HISS run on Si on N's site with added H near the interface of Si3N4 on the polar faces of GaN, 3.9 Å deep in GaN, interface 1, Ga-face (0001) GaN/Si3N4 (remark: one site in one model; shallow levels aren't counted; includes a wider rearrangement of the stack; its depth differs with its charge) finished: preferred charge state in the p-type limit (Fermi level at the GaN VBM) = 4 e, q (E_F at GaN CBM) = 0.00 e